Formula; System; Method; Remark; Elastic tensor component C44 [GPa]; Elastic tensor component C55 [GPa]; Elastic tensor component C66 [GPa]
polar o-phase ZrO2 (Pca21, No. 29) with anion-site fractions of 1.56% N and 1.56% Cl; σ = 0, Zr32O62NCl simulation cell, monodomain, direction 1 = longest axis, direction 3 = +P defined from the fluorite structure; HSE06 hybrid DFT; not checked against measurements; 86; 78; 117
polar orthorhombic (Pca21) ZrO2 with Sc on 12.5% of the cation sites and compensating vacancies on 3.12% of the O sites; (001) film at +2% biaxial strain, one quasi-random Zr28Sc4O62 cell, single domain, axis 1 the long one and 3 along the polarization as counted from fluorite; DFT-LDA; not checked against measurements; 64; 52; 77
polar o-Hf0.5Zr0.5O2 co-doped on the cation sublattice with Ge (6.25%) and Ce (6.25%); σ = 0, Hf14Zr14Ge2Ce2O64 SQS (one configuration), monodomain, direction 1 = longest axis, direction 3 = +P defined from the fluorite structure; GGA-PBEsol; not checked against measurements; 72; 59; 97